DFT results

Q: What does r2SCAN meta-GGA give for BaCa2RhO5 (Immm)?
A: The Rh–O nearest-neighbor distance is 1.89 Å, the Ca–O nearest-neighbor distance is 2.30 Å and the Ba–O nearest-neighbor distance is 2.88 Å.

Q: What does r2SCAN with spin–orbit coupling give for holes in monoclinic Cu$_2$In$_2$Se$_3$S (C2) (remark: The undoped crystal's own electrons and holes change the coefficient by 10 μV/K or more up to 10¹⁸ per cm³ at 300 K, up to 10¹⁹ at 600 K and up to 10²⁰ at 900 K, and the second set's often at heavier doping and lower temperature too. Those values, of which some even have their sign reversed, hang on the gap, and on giving electrons and holes the same relaxation time. r2SCAN usually makes a gap too narrow. HSE06 gives these bands a gap of 0.85 eV)?
A: The Seebeck coefficient α for a doping density of 1e+18/cm³ at 900 K is -72 μV K⁻¹, the Seebeck coefficient α for a doping density of 1e+19/cm³ at 900 K is -16 μV K⁻¹, the Seebeck coefficient α for a doping density of 1e+20/cm³ at 900 K is 278 μV K⁻¹ and the Seebeck coefficient α for a doping density of 1e+21/cm³ at 900 K is 164 μV K⁻¹.

Task: estimate the r2SCAN meta-GGA result for LaSc3S6 (P21/m).
Answer: Fröhlich α (electrons) 1.29, conduction-band polaron binding energy 57 meV, conduction-band polaron mass 1.0 m_0, dimensionless Fröhlich hole–phonon coupling constant 1.13, stabilisation energy of the hole polaron 50 meV and polaronic hole mass 0.73 m_0

Task: estimate the r2SCAN+rVV10 and r2SCAN result for C14H10O6U (C2/m).
Answer: position of the strongest infrared absorption band 1493 1/cm, integrated molar absorption coefficient of the strongest IR band 3337 km/mol, sum of infrared (IR) band intensities 11173 km/mol and ω$_{LO}$,max 3208 1/cm